{"compound": "Sb₂Ga₂P₃As", "space_group": "P3m1", "method": "DFT-LDA", "mean density of states in a window of roughly ±0.2 eV centred on E_F [states/eV per atom]": 0.350}
{"compound": "BeCu₃Te₄", "space_group": "P4̄3m", "method": "r2SCAN meta-GGA", "mean density of states in a window of roughly ±0.2 eV centred on E_F [states/eV per atom]": 0.583}